{"compound": "B2 RhGa", "system": "(100)-oriented surface", "method": "r2SCAN meta-GGA", "E_surf [J m-2]": 1.52}